Computed values

Task: estimate the r2SCAN+rVV10 with HSE06 band edges result for a Rb-on-Dy antisite defect in RbDyS2 (space group R-3m, rhombohedral) (in the growth that favours it most) (remark: further charges may be stable).
Answer: formation energy with Fermi level in mid gap 1.34 eV

Q: What does r2SCAN with HSE06 band edges give for a S vacancy defect in Cu2HgSiTe2S2 (space group C2, monoclinic) (in the growth that favours it most) (remark: further charges may be stable)?
A: The formation energy with Fermi level in mid gap is 0.95 eV.

Q: What does r2SCAN with HSE06 band edges give for La on the Sr site in SrCu2GeS4 (space group P3221, trigonal) (in the growth that favours it most)?
A: The formation energy with Fermi level in mid gap is 0.80 eV.

Q: What does r2SCAN with HSE06 band edges give for S on Se's site in PtGeSe (space group Pca21) (in the growth that favours it most)?
A: The formation energy with Fermi level in mid gap is 0.15 eV.